DFT results

DFT (r2SCAN) gives Sr<sub>3</sub>Ge<sub>2</sub>Si<sub>2</sub> (C2/m) a CIE 1976 lightness of 69, an a* of -1, a yellowness (b*) of -2 and a C*<sub>ab</sub> of 2.